DFT results

crystal  space group  case  theory  result
SnSiO$_4$  Cmmm, orthorhombic  -  DFT-LDA  mean atomic volume 9.9 A^3/atom
Sn$_2$Ge$_3$SSe$_4$  Cm, monoclinic  -1% equibiaxial strain in (001)  DFT (r2SCAN)  longest Ge–neighbour distance in the first coordination sphere 3.411 Å; strain component in the direction normal to (001) 0.856 %